Compound & Symmetry & Method & Reflectivity for light of wavelength 450 nm [%] & Reflectivity for light of wavelength 550 nm [%] & Reflectivity for light of wavelength 633 nm [%] & Reflectivity for light of wavelength 650 nm [%] \\
\hline
Si1 Y2 Zn16 & R3m & r²SCAN & 67 & 63 & 60 & 60 \\
Sc1 Se1 Te1 & Cmcm & r2SCAN+rVV10 & 34 & 37 & 35 & 34 \\
Au2 Ca3 & P4/mbm & r²SCAN & 61 & 72 & 72 & 71 \\
Pd2 Pt1 Zr1 & Cmcm & r²SCAN & 57 & 59 & 54 & 53 \\
Ag7 Pt3 & Amm2 & r²SCAN & 56 & 60 & 62 & 62 \\
Ba1 La1 Rh1 & R-3m & r2SCAN+rVV10 & 47 & 44 & 44 & 45 \\
Ca1 Hg1 Si1 & Cmcm & r²SCAN & 47 & 43 & 46 & 46 \\
Mg2 Rh1 Sc1 & I4/mmm & r²SCAN & 49 & 53 & 61 & 62 \\
Al2 Ni7 Y3 & R-3m & r²SCAN & 50 & 56 & 65 & 65 \\
Al4 Cu1 Ga3 La2 & P-4m2 & r²SCAN & 57 & 58 & 60 & 60 \\
As1 Ni1 Sb1 & P2/m & r²SCAN & 61 & 61 & 59 & 59 \\
Bi1 Ta1 Ti1 & P4/nmm & r2SCAN+rVV10 & 49 & 43 & 45 & 49 \\
As1 Te1 & P-3m1 & r2SCAN+rVV10 & 81 & 79 & 76 & 76 \\
Ca2 Ga3 Pd2 & C2/m & r²SCAN & 51 & 56 & 55 & 55 \\
Sr4Ir3C5 & C2/m & r²SCAN & 35 & 33 & 34 & 35 \\
Ir3 Mg1 Si4 Y2 & P-4m2 & r²SCAN & 38 & 48 & 54 & 55 \\
Ca2 Cu1 Ga3 Zn4 & P-4m2 & r²SCAN & 54 & 60 & 60 & 62 \\
SrCa2Ag9 & R-3m & r²SCAN & 74 & 82 & 85 & 85 \\
Au1 Ga1 Zr4 & P4/mcc & r²SCAN & 50 & 56 & 58 & 57 \\
Ca1 Ga1 Sn1 Sr1 & Amm2 & r²SCAN & 46 & 44 & 47 & 47 \\
Al3 Fe1 La1 & Pm-3m & r²SCAN & 46 & 48 & 46 & 46 \\
YCo4Al & P-6m2 & r²SCAN & 58 & 61 & 63 & 64 \\
Ir6 Pt1 Rh1 & P4/mmm & r²SCAN & 77 & 75 & 77 & 77 \\
La1 Pt3 Si1 & P4mm & r²SCAN & 48 & 51 & 57 & 60 \\